Simulation summary

[r2SCAN] La0.75Gd1.25O3 [Ia-3], random alloy: average sphere-integrated spin moment magnitude per Gd atom = 6.86 Bohr magnetons
[r2SCAN] Co0.5Pd1.5MnAl [Fm-3m], random alloy: average sphere-integrated spin moment magnitude per Co atom = 1.62 Bohr magnetons, average sphere-integrated spin moment magnitude per Pd atom = 0.23 Bohr magnetons, average sphere-integrated spin moment magnitude per Mn atom = 3.88 Bohr magnetons
[r2SCAN+U] CaCo0.25Mg0.75Si2O6 [C2/c], random alloy: average sphere-integrated spin moment magnitude per Co atom = 2.63 Bohr magnetons
[r2SCAN+U] In2V0.75Ti0.25O5 [Pna21], random alloy: average sphere-integrated spin moment magnitude per V atom = 0.75 Bohr magnetons
[r2SCAN] Co1.5Ni0.5MnGa [Fm-3m], random alloy: average sphere-integrated spin moment magnitude per Co atom = 1.06 Bohr magnetons, average sphere-integrated spin moment magnitude per Ni atom = 0.50 Bohr magnetons, average sphere-integrated spin moment magnitude per Mn atom = 3.16 Bohr magnetons, average sphere-integrated spin moment magnitude per Ga atom = 0.07 Bohr magnetons
[r2SCAN+U] V0.25Ti0.75O2 [Pnma], random alloy: average sphere-integrated spin moment magnitude per V atom = 0.77 Bohr magnetons
[r2SCAN+U] Ca0.25Sr0.75V4O9 [P4/n], random alloy: average sphere-integrated spin moment magnitude per V atom = 0.70 Bohr magnetons
[r2SCAN] CaSn0.5Rh0.5O3 [Pnma], random alloy: average sphere-integrated spin moment magnitude per Rh atom = 0.51 Bohr magnetons, average sphere-integrated spin moment magnitude per O atom = 0.06 Bohr magnetons